Bi2MnScO6 (space group C2/c) | r²SCAN | theoretical energy band gap: 1.61 eV